DFT results

Within DFT-PBEsol, a (100)-oriented slab of MnAl (manganese aluminum) (thickness ≈ 8 Å, indices referred to the ordered cell) is found to have an electronic density of states near the Fermi level (within about 0.2 eV) of 0.772 states/eV per atom, a spin polarisation near the Fermi level of -37.65 % and a maximum atom-resolved spin moment of 2.749 μ_B.